Formula & Space group & Case & Method & Remark & Interaction energy of the pair (negative for attraction) [eV] \\
\hline
cubic Be7FeCu8 & Fd-3m & two widely spaced dopants & DFT (PBEsol) & doubtful & 0.213 \\